First-principles data

InGaZnO₄ (P2/m, #10), Pt_{Ga}, ordered-cation model, N↑ − N↓ equivalent to 1 μB at q = 0 and 0 μB at q = -1 by DD-r²SCAN → (−1/0) level relative to the valence band maximum 2.96 eV, (−1/0) level's depth below the conduction band minimum 1.12 eV
phosphorus atom replacing selenium in a free-standing 1T-ZrSe₂ monolayer by HSE06 hybrid DFT (remark: depends on the cell's size; one charge is never the lowest in HSE06 (negative U); such values missed their lab check) → (0/+1) level relative to the valence band maximum 0.37 eV, (0/+1) level's depth below the conduction band minimum 0.84 eV, position of the +1/0 defect transition level relative to E_vac -5.81 eV
monoclinic HfO2 (P21/c), Os on Hf's site, net spin 1 μB at charge -3 and 0 μB at charge -4, in a metastable form at charge -3 by r2SCAN meta-GGA (remark: one charge is never the lowest (negative U); this method missed its lab check) → (−4/−3) level relative to the valence band maximum 3.47 eV, (−4/−3) level's depth below the conduction band minimum 1.11 eV
wurtzite BeO, Co_{Be} by r²SCAN with HSE06 band edges (remark: less sure for a partly filled d or f shell; an unsure finite-size correction; the host's gap may be too narrow; this method missed its lab check) → (−3/−2) level relative to the valence band maximum 8.91 eV, (−3/−2) level's depth below the conduction band minimum 0.66 eV
Ge, V_{Ge}, ground-state configuration in each charge state by r2SCAN meta-GGA (remark: the spin is unsure) → (−1/0) level relative to the valence band maximum 0.06 eV, ∂(ε(0/-1) − E_VBM)/∂P 20 meV/GPa, pressure dependence of the (0/-1) level depth below E_C, d(E_C − E_T)/dP 26 meV/GPa
monoclinic Ga₂O₃, Oᵢ-Ti_{Ga} pair, ground-state configuration in each charge state by DD-r²SCAN (remark: the pair may not be bound; not checked against measurements) → (+1/+2) level relative to the valence band maximum 1.36 eV, ∂(ε(+2/+1) − E_VBM)/∂P -9 meV/GPa, pressure dependence of the (+2/+1) level depth below E_C, d(E_C − E_T)/dP 53 meV/GPa
free-standing SnO monolayer with an Au adatom by HSE06 hybrid DFT (remark: the defect holds the carrier little better than the perfect sheet does; such values missed their lab check) → (+1/+2) level relative to the valence band maximum -0.47 eV, (+1/+2) level's depth below the conduction band minimum 4.46 eV, position of the +2/+1 defect transition level relative to E_vac -6.57 eV, (−2/−1) level relative to the valence band maximum 4.45 eV, (−2/−1) level's depth below the conduction band minimum -0.46 eV, position of the -1/-2 defect transition level relative to E_vac -1.65 eV
Sn on In's site in free-standing monolayer InSe by rev-vdW-DF2 (remark: a carrier spreads over the cell; such values missed their lab check) → (0/+1) level relative to the valence band maximum 1.05 eV, (0/+1) level's depth below the conduction band minimum 0.41 eV, position of the +1/0 defect transition level relative to E_vac -5.10 eV, (−1/0) level relative to the valence band maximum 1.71 eV, (−1/0) level's depth below the conduction band minimum -0.25 eV, position of the 0/-1 defect transition level relative to E_vac -4.45 eV
tetragonal BaTiO₃, Crᵢ by G0W0 from r²SCAN + r²SCAN relaxation energies (remark: the perfect host is probably unstable at 0 K; a lower state may be missing; less sure for a partly filled d or f shell; an unsure finite-size correction; a charge may not be stable; the host's gap is unsure; not converged with the cell's size; not checked against measurements) → (+5/+6) level relative to the valence band maximum 0.36 eV
Sn adatom on free-standing monolayer 2H-WS₂ by r²SCAN+rVV10+SOC (remark: such values missed their lab check) → (+1/+2) level relative to the valence band maximum -0.57 eV, (+1/+2) level's depth below the conduction band minimum 2.28 eV, position of the +2/+1 defect transition level relative to E_vac -6.29 eV, (0/+1) level relative to the valence band maximum 0.63 eV, (0/+1) level's depth below the conduction band minimum 1.08 eV, position of the +1/0 defect transition level relative to E_vac -5.10 eV
an extra Bi atom in hydrogenated amorphous silicon carbonitride (SiCN:H) with 39% H, mean over cells' lowest sites by r²SCAN+rVV10 on r²SCAN geometries (remark: not checked against measurements; the glass is a bond-switching model; inside a band) → (+2/+3) level relative to the valence band maximum -0.44 eV
Si, N_{Si}, ground-state configuration in each charge state by r2SCAN meta-GGA → (−1/0) level relative to the valence band maximum 0.67 eV, ∂(ε(0/-1) − E_VBM)/∂P -17 meV/GPa, pressure dependence of the (0/-1) level depth below E_C, d(E_C − E_T)/dP -1 meV/GPa
4H-SiC, Irᵢ, spin-polarized, total moment 1 μB at charge state +2 and 0 μB at charge state +1, not the lowest-energy structure but a metastable one at charge state +2 by HSE06 hybrid DFT (remark: one charge is never the lowest (negative U)) → (+1/+2) level relative to the valence band maximum 0.29 eV, (+1/+2) level's depth below the conduction band minimum 2.85 eV
InAl₇N₈ (Cm, #8), Arᵢ, alloy with an ordered atomic arrangement by DD-RSH-CAM (remark: the carriers may be the host's own; a lower state may be missing; this method missed its lab check) → (+1/+2) level relative to the valence band maximum 1.01 eV, (+1/+2) level's depth below the conduction band minimum 4.21 eV, (0/+1) level relative to the valence band maximum 2.60 eV, (0/+1) level's depth below the conduction band minimum 2.63 eV
MgO (Fm-3m), B on O's site by HSE06 hybrid DFT (remark: an unsure finite-size correction; the host's gap may be too narrow) → (+4/+5) level relative to the valence band maximum 1.21 eV, (+4/+5) level's depth below the conduction band minimum 5.33 eV
As on S's site in free-standing monolayer 2H-MoS2 by r²SCAN+rVV10+SOC (remark: such values missed their lab check) → (−1/0) level relative to the valence band maximum 0.49 eV, (−1/0) level's depth below the conduction band minimum 1.24 eV, position of the 0/-1 defect transition level relative to E_vac -5.64 eV